- β-ZrF4(100) slab with one ZrF4 unit added, ligand transfer F* + SiCl4 → Cl* + SiFCl3, which hands Cl to the added Zr atom (originally bonded to 6 F; already with 2 Cl in place of as many F), 1.54 nm² cell: r2SCAN+rVV10 (remark: the product has a lower form) bond length of the newly formed Cl–Zr bond in the product state 2.35 Å